Simulation summary

monoclinic copper zinc indium sulfide Cu₂ZnIn₂S₅ in Cm, no. 8, (010) surface plane by DFT-r2SCAN → surface energy 0.55 J/m²
orthorhombic potassium holmium fluoride K₂HoF₅ in Pnma, no. 62 by r²SCAN+rVV10 → density 4.56 g/cm³, energy above competing phases -13 meV/atom
cubic intermetallic LaAg₂In in Fm3̄m, no. 225, (100) surface plane by DFT-r2SCAN → surface energy 1.05 J/m²
hexagonal intermetallic Hf₆BeBi₂ in P6̄2m, no. 189 by DFT-r2SCAN → formation energy -0.26 eV per atom
monoclinic aluminum tantalum oxide AlTaO₄ in C2/m, no. 12, (001) surface plane by DFT-r2SCAN → adsorption energy of CO by r2SCAN -0.31 eV
Ca3Zr2O7 in Cmcm, (100) surface by band alignment in G0W0 (on r²SCAN's bands) (remark: about 1.8 eV more on a face of like energy; the crystal distorts in a learned potential) → ionisation energy by G0W0 at the most stable face 6.08 eV, electron affinity by G0W0 0.31 eV
La2NiGaSi2 in Imm2 by DFT-r2SCAN → formation energy -0.79 eV per atom
hexagonal SiS₂ in P6₃mc, no. 186 by vdW-DF-cx → computed band gap 1.19 eV